DFT results

crystal  symmetry  theory  result
Br6CaPbRb2  Fm-3m  hybrid DFT (HSE06)  average volume per atom 39.8 Å³/atom
Ga6N3P2As  Pmm2  MACE-MPA-0 (machine-learned potential)  lowest zone-center optical phonon frequency (negative if imaginary) 52.47 cm-1
N2Sc3Y  P63/mmc  DFT (r2SCAN)  average volume per atom 16.9 Å³/atom
MgLa3Ru  Pm-3m  MACE-MPA-0 (machine-learned potential)  ΔH_f -0.17 eV atom⁻¹